- CrMo₅V₂ (Pbam, orthorhombic): r2SCAN meta-GGA plasma frequency 5.65 eV, Fermi-surface rms average of vF 6.43 ×10⁵ m/s, bulk resistivity × electron mean free path 10.7 ×10⁻¹⁶ Ω m², plasma frequency along the direction where it is lowest 4.91 eV, largest intraband plasma frequency 6.08 eV, ρ × λ (best axis) 9.37 ×10⁻¹⁶ Ω m²
- Cr₁₃W₃ (Amm2, orthorhombic): r2SCAN meta-GGA plasma frequency 2.23 eV, Fermi-surface rms average of vF 3.86 ×10⁵ m/s, bulk resistivity × electron mean free path 42.5 ×10⁻¹⁶ Ω m², plasma frequency along the direction where it is lowest 2.19 eV, largest intraband plasma frequency 2.27 eV, ρ × λ (best axis) 41.1 ×10⁻¹⁶ Ω m²
- IrMn₃Ti₄ (Pmmm, orthorhombic): r2SCAN meta-GGA plasma frequency 4.36 eV, Fermi-surface rms average of vF 4.12 ×10⁵ m/s, bulk resistivity × electron mean free path 12.3 ×10⁻¹⁶ Ω m², plasma frequency along the direction where it is lowest 4.00 eV, largest intraband plasma frequency 4.76 eV, ρ × λ (best axis) 9.72 ×10⁻¹⁶ Ω m²
- Y2InSe (R-3m): r2SCAN+rVV10 plasma frequency 3.69 eV, Fermi-surface rms average of vF 5.73 ×10⁵ m/s, bulk resistivity × electron mean free path 21.4 ×10⁻¹⁶ Ω m², plasma frequency along the direction where it is lowest 3.51 eV, largest intraband plasma frequency 3.78 eV, ρ × λ (best axis) 21.1 ×10⁻¹⁶ Ω m²
- Ga₂NiY₆ (P-62m, hexagonal): r2SCAN meta-GGA plasma frequency 2.64 eV, Fermi-surface rms average of vF 3.28 ×10⁵ m/s, bulk resistivity × electron mean free path 26.3 ×10⁻¹⁶ Ω m², plasma frequency along the direction where it is lowest 1.40 eV, largest intraband plasma frequency 4.12 eV, ρ × λ (best axis) 11.6 ×10⁻¹⁶ Ω m²
- HgRu₂Y₃ (P4/mmm, tetragonal): r2SCAN meta-GGA plasma frequency 5.14 eV, Fermi-surface rms average of vF 6.08 ×10⁵ m/s, bulk resistivity × electron mean free path 12.1 ×10⁻¹⁶ Ω m², plasma frequency along the direction where it is lowest 5.14 eV, largest intraband plasma frequency 5.15 eV, ρ × λ (best axis) 11.8 ×10⁻¹⁶ Ω m²
- Al₃Ir₂NiZr₂Sc (Amm2, orthorhombic): r2SCAN meta-GGA plasma frequency 3.99 eV, Fermi-surface rms average of vF 4.20 ×10⁵ m/s, bulk resistivity × electron mean free path 14.7 ×10⁻¹⁶ Ω m², plasma frequency along the direction where it is lowest 2.42 eV, largest intraband plasma frequency 5.88 eV, ρ × λ (best axis) 7.52 ×10⁻¹⁶ Ω m²
- Al₄GaPt (I4₁/amd, tetragonal): r2SCAN meta-GGA plasma frequency 5.60 eV, Fermi-surface rms average of vF 9.79 ×10⁵ m/s, bulk resistivity × electron mean free path 16.8 ×10⁻¹⁶ Ω m², plasma frequency along the direction where it is lowest 5.53 eV, largest intraband plasma frequency 5.75 eV, ρ × λ (best axis) 16.3 ×10⁻¹⁶ Ω m²
- Zn₅La₂Si (Cmcm, orthorhombic): r2SCAN meta-GGA plasma frequency 2.73 eV, Fermi-surface rms average of vF 3.41 ×10⁵ m/s, bulk resistivity × electron mean free path 26.6 ×10⁻¹⁶ Ω m², plasma frequency along the direction where it is lowest 2.18 eV, largest intraband plasma frequency 3.16 eV, ρ × λ (best axis) 20.5 ×10⁻¹⁶ Ω m²
- InSc₃O (Cmcm, orthorhombic): r2SCAN meta-GGA plasma frequency 3.22 eV, Fermi-surface rms average of vF 3.38 ×10⁵ m/s, bulk resistivity × electron mean free path 17.3 ×10⁻¹⁶ Ω m², plasma frequency along the direction where it is lowest 1.50 eV, largest intraband plasma frequency 4.79 eV, ρ × λ (best axis) 8.57 ×10⁻¹⁶ Ω m²
- Ti6CoN (P-1): r2SCAN meta-GGA plasma frequency 1.73 eV, Fermi-surface rms average of vF 1.60 ×10⁵ m/s, bulk resistivity × electron mean free path 28.8 ×10⁻¹⁶ Ω m², plasma frequency along the direction where it is lowest 1.38 eV, largest intraband plasma frequency 2.14 eV, ρ × λ (best axis) 19.9 ×10⁻¹⁶ Ω m²
- PtRhHf₂ (Cmcm, orthorhombic): r2SCAN meta-GGA plasma frequency 4.06 eV, Fermi-surface rms average of vF 5.27 ×10⁵ m/s, bulk resistivity × electron mean free path 16.4 ×10⁻¹⁶ Ω m², plasma frequency along the direction where it is lowest 1.80 eV, largest intraband plasma frequency 5.95 eV, ρ × λ (best axis) 7.56 ×10⁻¹⁶ Ω m²